Computed values

amorphous InGaZnO4, O atom (bonded to 2 Ga and 2 Zn; to 2 Ga and 1 Zn without the defect; 3.66 Å from the defect) at an O vacancy (charge +2; the missing O was bonded to 1 Ga and 2 Zn; nearest metals Zn at 1.9 Å, Ga at 2.1 Å, Zn at 2.6 Å, Zn at 2.8 Å and Zn at 3.3 Å) by DFT (r2SCAN) (remark: not checked against measurements; a learned potential made the glass; without the cell's charged background, about 0.2 eV higher per unit of positive charge; with the core hole its sign may differ) → initial-state O 1s core-level shift (CLS) from the mean O binding energy in the defect-free film 0.71 eV, initial-state ΔBE(O 1s) vs. the same atom without the defect 0.50 eV